Compound, Case, Theory, Remark, out-of-plane polar offset Δz(cation–anion) at cation plane 7 [Å], out-of-plane polar offset Δz(cation–anion) at cation plane 8 [Å]
Pt(111)/wz-AlN(0001)/Pt(111) heterostructure under short-circuit conditions, "8 cation planes thick, fcc Pt strained to fit the film, single domain, with 1/3 F added for each outermost cation at its top interface, polarized away from the top interface, planes counted from the interface that the polarization points away from", r²SCAN+rVV10, not checked against measurements; an interface reacted, 0.59, 0.63
hexagonal wurtzite AlN(0001) slab between the Ti-terminated (111) surfaces of two TiN electrodes shorted together, "8 cation planes thick, rock-salt TiN strained to fit the film, abrupt single-domain model, with 1 N added for each outermost cation at its top interface, polarized away from the top interface, planes counted from the interface that the polarization points away from", r²SCAN+rVV10, not checked against measurements; an electrode reconstructed, 0.57, 0.61